Calculated properties

Cs3TeO3F3 (space group R3), point defect S_O, 1 in 9 / PBEsol / substitution energy 1.9 eV
MoP2 (space group Cmc21), point defect Li_Mo, 1 in 12 / SevenNet-l3i5 (machine-learned potential) / substitution energy 1.4 eV
keithconnite (Pd20Te7), point defect Zn_Pd (site 3 of 4), 1 in 20 / HSE06 / substitution energy 0.1 eV
MgScNi4 (space group F-43m), point defect Zn_Ni, 1 in 16 / PET-OMat-S (machine-learned potential) / substitution energy 0.0 eV